{"compound": "SrZnOTe (11-20) surface", "space_group": "P63mc", "system": "8.3-Å-thick slab", "method": "DFT-HSE06", "valence band maximum below the vacuum level [eV]": 5.35}
{"compound": "YSeO3F (0 1 0) surface", "space_group": "P21/m", "system": "10.5-Å-thick slab", "method": "DFT-HSE06", "valence band maximum below the vacuum level [eV]": 7.50}
{"compound": "TlCdSbBr6 (11-20) surface", "space_group": "P312", "system": "3.6-Å-thick slab", "method": "DFT-PBEsol", "valence band maximum below the vacuum level [eV]": 6.37}
{"compound": "Ag2TlAsS4 (0 1 0) surface", "space_group": "I222", "system": "16.9-Å-thick slab", "method": "SCAN+rVV10", "remark": "doubtful: the cells may differ in a second way, such as a distortion that only some of them made, so their differences needn't come from the stated change", "valence band maximum below the vacuum level [eV]": 5.46}
{"compound": "SrN6 (0 1 0) surface", "space_group": "Fddd", "system": "14.4-Å-thick slab", "method": "DFT-PBEsol", "valence band maximum below the vacuum level [eV]": 5.64}
{"compound": "MgHgZnS3 (0 1 0) surface", "space_group": "Imm2", "system": "4.0-Å-thick slab", "method": "DFT-HSE06", "valence band maximum below the vacuum level [eV]": 6.49}
{"compound": "InAlAsSb", "space_group": "Pmn21", "system": "(100) surface, 6.5 Å film", "method": "DFT-HSE06", "valence band maximum below the vacuum level [eV]": 5.56}
{"compound": "RbMgAgTe2", "system": "slab cut parallel to the (100) plane, t ≈ 9 Å, outermost Te atoms replaced with S", "method": "DFT-HSE06", "valence band maximum below the vacuum level [eV]": 4.39}
{"compound": "americium trichloride (0001) surface", "space_group": "P63/m", "system": "8.2-Å-thick slab", "method": "DFT-r2SCAN", "valence band maximum below the vacuum level [eV]": 6.26}
{"compound": "Mg2Cd2Se3Te (11-20) surface", "space_group": "R3m", "system": "10.8-Å-thick slab", "method": "DFT-PBEsol", "valence band maximum below the vacuum level [eV]": 5.51}
{"compound": "B2PAs (1 1 0) surface", "space_group": "I-42d", "system": "6.6-Å-thick slab", "method": "DFT-HSE06", "valence band maximum below the vacuum level [eV]": 6.04}
{"compound": "CaZnAsCl", "system": "sheet", "method": "N12", "valence band maximum below the vacuum level [eV]": 4.76}
{"compound": "Ni2Ge3O8 (1 0 0) surface", "space_group": "C2/m", "system": "9.4-Å-thick slab", "method": "DFT-HSE06", "valence band maximum below the vacuum level [eV]": 6.56}
{"compound": "chalcopyrite BeGeAs2 (1 1 0) surface", "system": "7.6-Å-thick slab", "method": "DFT (LDA)", "valence band maximum below the vacuum level [eV]": 5.16}
{"compound": "Sn2GeSe3 (11-20) surface", "space_group": "P3m1", "system": "6.2-Å-thick slab", "method": "HISS", "valence band maximum below the vacuum level [eV]": 5.06}
{"compound": "In3Ga2P2As3 (0 1 0) surface", "space_group": "Cm", "system": "8.2-Å-thick slab", "method": "DFT-HSE06", "valence band maximum below the vacuum level [eV]": 5.47}
{"compound": "hexagonal gadolinium oxysulphide (10-11) surface", "space_group": "P-3m1", "system": "11.8-Å-thick slab", "method": "HISS", "valence band maximum below the vacuum level [eV]": 2.60}
{"compound": "MgPSe3", "space_group": "R-3", "system": "ultrathin sheet, 3L", "method": "DFT (LDA)", "valence band maximum below the vacuum level [eV]": 6.14}
{"compound": "Hg3ZnTe4 (11-20) surface", "space_group": "R3m", "system": "11.3-Å-thick slab", "method": "HISS", "valence band maximum below the vacuum level [eV]": 5.61}
{"compound": "Hf3ZrTiSe10", "space_group": "Cm", "system": "sheet, 2 layers", "method": "TM", "valence band maximum below the vacuum level [eV]": 5.51}
{"compound": "Pb2Sn2SeTe3 (10-10) surface", "space_group": "R-3m", "system": "5.1-Å-thick slab", "method": "DFT-PBEsol", "valence band maximum below the vacuum level [eV]": 4.52}
{"compound": "SiTe2", "system": "neutral Si vacancy in a sheet, 24-atom cell", "method": "DFT (LDA)", "valence band maximum below the vacuum level [eV]": 5.02}
{"compound": "hafnium germanate (1 0 0) surface", "space_group": "P-421m", "system": "9.2-Å-thick slab", "method": "TASK", "valence band maximum below the vacuum level [eV]": 7.66}
{"compound": "La2AsSb (1 1 0) surface", "space_group": "P4/mmm", "system": "12.6-Å-thick slab", "method": "DFT-r2SCAN", "valence band maximum below the vacuum level [eV]": 3.96}
{"compound": "RbLaSe2", "space_group": "R-3m", "system": "(11-20) surface, 8.8 Å film", "method": "HSEsol", "valence band maximum below the vacuum level [eV]": 4.93}
{"compound": "ZrSeTe", "system": "ultrathin sheet", "method": "DFT-HSE06", "valence band maximum below the vacuum level [eV]": 5.32}
{"compound": "zinc molybdenum oxide", "space_group": "C2/c", "system": "ultrathin sheet, 2L", "method": "rVV10", "valence band maximum below the vacuum level [eV]": 7.69}
{"compound": "silver aluminium oxide (1 1 0) surface", "space_group": "I-42d", "system": "10.5-Å-thick slab", "method": "BLYP", "valence band maximum below the vacuum level [eV]": 5.74}
{"compound": "Rb2PtH6 (1 1 0) surface", "space_group": "Fm-3m", "system": "8.9-Å-thick slab", "method": "TPSS", "valence band maximum below the vacuum level [eV]": 5.67}
{"compound": "Mg2Pb2Se3Te (0 1 0) surface", "space_group": "P1", "system": "10.4-Å-thick slab", "method": "DFT-PBEsol", "remark": "doubtful: the cell's symmetry or starting geometry may have kept it from a lower structure", "valence band maximum below the vacuum level [eV]": 4.74}
{"compound": "Hg3Zn2Te5 (1 0 0) surface", "space_group": "C2", "system": "20.0-Å-thick slab", "method": "DFT-PBEsol", "valence band maximum below the vacuum level [eV]": 5.21}
{"compound": "Cs2K2HgSb2 (11-20) surface", "space_group": "R-3m", "system": "12.2-Å-thick slab", "method": "DFT (LDA)", "valence band maximum below the vacuum level [eV]": 2.37}